First-principles data

According to PET-MAD-S 1.6 (machine-learned potential), Nb₈C₃N₅ [No. 47] has a volume of 11.1 Å³ per atom.
At the optB88-vdW level, TaWRu3Co3 [P4mm] (+1.5% biaxial strain in the (001) plane) shows a calculated band gap of 0.00 eV.